First-principles data

Compound & Symmetry & Theory & Mean Al 2p3/2 BE (with core hole) [eV] & Span of 2p3/2 XPS binding energies over all aluminum sites [eV] \\
\hline
Na$_2$Zn$_{16}$Al & R3m, #160 & r2SCAN, with a core hole & 72.67 & 0.00 \\